Calculated properties

According to DFT-PBEsol, purple gold (AuAl₂) (-0.5% equibiaxial strain in (111)) has a density of states within about 0.2 eV of the Fermi energy of 0.302 states/eV per atom, an average band velocity magnitude at EF of 10.92 10⁵ m/s, an E_strain of 0.504 meV per atom and a mean in-plane stress σ∥ (positive = tensile) of -0.858 GPa.
According to SevenNet-0 (machine-learned potential), YSbO₂F₂ (space group P4̄m2, tetragonal) has a volume of 14.0 A^3/atom.
According to DFT-PBEsol, zinc-blende BeS (space group F-43m) (-1.5% biaxial strain in the (110) plane) has a volume of 13.8 A^3/atom.
At the CHGNet 0.3.0+D3(BJ) (machine-learned potential) level, 3R-molybdenum diselenide (space group R3m, rhombohedral) (uniaxial strain ∥ [112̄0]: -3%) shows an E_strain of 7.257 meV per atom and a uniaxial normal stress (compression negative) of -3.488 GPa.
At the DFT-r2SCAN level, CuW₃ (space group Immm, orthorhombic) shows a density of states within about 0.2 eV of the Fermi energy of 0.647 states/eV per atom, an average band velocity magnitude at EF of 4.045 10⁵ m/s, a direction-averaged Drude plasma frequency of 4.871 eV and an orientationally averaged ρλ figure of merit of 10.46 10⁻¹⁶ Ω m².
At the DFT (LDA) level, YKSeS (space group C2/m, monoclinic) shows a hole effective mass (harmonic mean over directions) of 0.445 m_e and a KYS₂–KYSe₂ mixing energy (P3̄m1 endmembers as reference) of 5.950 meV per atom.
According to PET-OMat-S (machine-learned potential), B₃P₂Sb (space group P3m1, trigonal) (+1% equibiaxial strain in (0001)) has an E_strain of 2.725 meV per atom and a mean in-plane stress σ∥ (positive = tensile) of 3.093 GPa.
At the r²SCAN+D3(BJ)-ATM level, PdLiCsF₆ (space group P312, trigonal) (remark: without LO-TO splitting) shows a highest Γ-point phonon frequency of 609 cm-1.
At the PET-MAD-S 1.6 (machine-learned potential) level, Zn₃HgSeTe₃ (space group R3m, rhombohedral) (pressurized to 1 GPa) shows a lowest optical phonon frequency at Γ (imaginary shown as negative) of 22.06 cm-1.
According to r²SCAN+rVV10, InFeLa₃ (space group P4mm, tetragonal) has a density of states within about 0.2 eV of the Fermi energy of 0.803 states/eV per atom.
According to EAM (force field), AuAg3 (space group I4/mmm) (-1% biaxial strain in the (001) plane) has a lowest optical phonon frequency at Γ (imaginary shown as negative) of 99.53 cm-1.
According to DFT-PBEsol, Bi₂GaIn (space group P4̄m2, tetragonal) has a volume of 34.8 A^3/atom.